Calculated properties

crystal  space group  system  method  result
Hf3Ge2  P4/mbm  Sn substituting for Ge, 1 in 12  PBE  density of states within about 0.4 eV of the Fermi level 0.630 states/eV per atom
VPtNi  Pmmm  (110) surface, 6.4 Å film  MACE-MPA-0 (machine-learned potential)  surface energy 1.92 J/m2